Calculated properties

Task: estimate the scalar-relativistic r2SCAN result for the calcium–zinc neutral-atom pair in isolation (lowest electronic state found, classical scattering, repulsive part of the potential, vs. center-of-mass energy) (remark: not checked against measurements).
Answer: momentum-transfer cross section at 100 eV 3.45 Å², momentum-transfer cross section at 300 eV 2.00 Å², momentum-transfer cross section at 1000 eV 1.03 Å² and momentum-transfer cross section at 3000 eV 0.519 Å²

Task: estimate the ωB97M-V//ωB97X-D3(BJ) result for the gas-phase reaction CH3C(O)OH + Si(CH3)(OSiH3)3 → CH4 + Si(OSiH3)3(OC(O)(CH3)) (second reactant: a molecular model of a methyl; surface modeled: a low-k organosilicate) (remark: not checked against measurements).
Answer: enthalpic barrier at 298 K from infinitely separated reactants along the singlet reaction path 140.4 kJ/mol